{"formula": "β-silicon nitride", "sg": "P6₃/m", "case": "oxygen-oxygen pair (Oᵢ–Oᵢ), charge -1, spin 1/2, about C1 symmetry, nucleus: N with 1 N at 1.36 Å and 2 Si at 1.71 to 2.14 Å, part of the defect and with the most spin", "xc": "DD-PBE0 on HSE06 geometries", "isotropic ¹⁴N hyperfine coupling a [MHz]": 43.2, "axial ¹⁴N hyperfine coupling b (A∥ = a + 2b) [MHz]": 38.4, "quadrupole coupling eQVzz/h of ¹⁴N [MHz]": -4.65, "net spin on the atom (in its Voronoi cell) [electrons]": 0.685}
{"formula": "one Nb atom on free-standing pristine monolayer 1H-WSe2", "xc": "RPBE on r2SCAN+rVV10 geometries", "remark": "the same calculation in r2SCAN+rVV10 missed its lab check", "energy relative to the free atom (at the transition state for passing through) [eV]": -0.48}
{"formula": "Sc(cyclo[C(CH2)CHCHCHCH]) adsorbed on Al/Sc-terminated Al3Sc(111) precovered with 12.1 N per nm²", "case": "lateral cell area: 1.16 nm²", "xc": "r2SCAN+rVV10//rev-vdW-DF2", "remark": "the same calculation in rev-vdW-DF2 missed its lab check on clean surfaces; the surface itself rearranges; the layer rearranges into a lower form than its reference; may include a further rebuilding of the surface", "formation energy (against Sc(s), CH4(g) and H2(g)) [eV]": 3.13, "change in adsorption energy from the clean surface (positive if weaker) [eV]": -2.10}
{"formula": "aqueous reaction Si(OH)₃-NH₂ + H₂F₃⁻ (Si–N scission, SiN_x cluster model)", "case": "associative pathway, 3 additional explicit waters, etchant concentration 1 mol/L", "xc": "DLPNO-CCSD(T)/CBS//B3LYP-D4 plus ωB97M-V/SMD solvation", "remark": "this method missed its lab check; ωB97M-V's Si-N barriers are far below those from measured etch rates", "Gibbs energy barrier at 25 °C (largest rise from the reactants or any minimum reached first) [kJ/mol]": 24.5, "log10 of the Eyring rate per bond in s⁻¹ (25 °C, 1 mol/L of etchant)": 8.5}